DFT results

crystal & symmetry & case & method & energy relative to the R3m structure [meV/atom] \\
\hline
4H-SiC & P6₃mc, No. 186 & started as P63mc & GGA-PBEsol & -0.34 \\